According to PBEsol on HSE06 geometries, vanadium (V, which isn't a vacancy) on Ti's site in anatase TiO2 (space group I41/amd) (charge 0, spin 1/2, about Cs symmetry, nucleus: V with 6 O at 1.77 to 2.08 Å, part of the defect and with the most spin) (remark: transition-metal guests' couplings missed their lab check; the orbital term is left out, and may be large) has an isotropic hyperfine constant a$_{iso}$ of vanadium-51 of -99.0 MHz and a ⁵¹V anisotropic hyperfine coupling constant b (A$_∥$ = A$_{iso}$ + 2b) of -86.1 MHz.
According to DD-PBE0 on HSE06 geometries, a substitutional vanadium dopant in Ge (germanium) (at the measured lattice, charge -1, spin 1, about Td symmetry, nucleus: V with 4 Ge at 2.46 to 2.47 Å, part of the defect and with the most spin) (remark: transition-metal guests' couplings missed their lab check; the orbital term is left out, and may be large) has an isotropic hyperfine constant a$_{iso}$ of vanadium-51 of -33.9 MHz and a ⁵¹V anisotropic hyperfine coupling constant b (A$_∥$ = A$_{iso}$ + 2b) of 0.00 MHz.
According to DD-PBE0 on HSE06 geometries, a vanadium substitutional on silicon complexed with a boron substitutional on carbon in 4H-silicon carbide (space group P6$_3$mc) (4H polytype, charge -1, spin 1/2, on the quasi-cubic site of C and the quasi-cubic site of Si, about Cs symmetry, nucleus: V with 3 C at 1.97 to 1.98 Å and 1 B at 2.00 Å, part of the defect and with the most spin) (remark: transition-metal guests' couplings missed their lab check; a mean over unlike nuclei or directions; sensitive to the k-mesh; the orbital term is left out, and may be large) has an isotropic hyperfine constant a$_{iso}$ of vanadium-51 of -54.1 MHz and a ⁵¹V anisotropic hyperfine coupling constant b (A$_∥$ = A$_{iso}$ + 2b) of -83.0 MHz.